First-principles data

Mg(HSeO3)2 (magnesium hydrogen selenite) (P21/c) | DFT-r2SCAN | r2SCAN band gap at 300 K: 3.90 eV
RbBiO2 (C2/c) | DFT-r2SCAN | Fröhlich coupling constant αh: 4.5 | electron polaron coupling constant α: 3.0
BaEu2PdO5 (P4/mbm), at a temperature of 300 K | DFT-r2SCAN | median mean free path of heat-carrying phonons: 7.1 nm | v_median of heat-carrying phonons: 2.3 km/s | median phonon scattering time for heat-carrying modes: 3.4 ps
InSbSe2 (R-3m) | r2SCAN + spin-orbit coupling (remark: The undoped crystal's own electrons and holes change the coefficient by 10 μV/K or more up to 10²⁰ per cm³ at 300 K, up to 10²⁰ at 600 K and up to 10²⁰ at 900 K, and the second set's often at heavier doping and lower temperature too. Those values hang on the overlap, and on giving electrons and holes the same relaxation time. r2SCAN can close a real gap. HSE06 gives these bands no gap) | ratio of a-axis electrical conductivity to relaxation time at 300 K without doping: 20 ×10¹⁸ per Ω m s | ratio of a-axis electrical conductivity to relaxation time at 600 K without doping: 31 ×10¹⁸ per Ω m s | ratio of a-axis electrical conductivity to relaxation time at 900 K without doping: 46 ×10¹⁸ per Ω m s | intrinsic electrical conductivity in the c direction divided by the relaxation time at 300 K: 16 ×10¹⁸ per Ω m s | intrinsic electrical conductivity in the c direction divided by the relaxation time at 600 K: 26 ×10¹⁸ per Ω m s | intrinsic electrical conductivity in the c direction divided by the relaxation time at 900 K: 42 ×10¹⁸ per Ω m s